Calculated properties

Compound; System; Functional; Remark; Total electron-impact ionization cross section at 15 eV [Å²]; Total electron-impact ionization cross section at 20 eV [Å²]; Total electron-impact ionization cross section at 30 eV [Å²]; Total electron-impact ionization cross section at 50 eV [Å²]; Total electron-impact ionization cross section at 70 eV [Å²]; Total electron-impact ionization cross section at 100 eV [Å²]
gaseous BCl(OH)2; name: chlorodihydroxyborane; binary-encounter-Bethe (BEB) theory on G0W0 levels//ωB97X-D3(BJ); not checked against measurements; 0.639; 2.37; 5.14; 7.72; 8.47; 8.48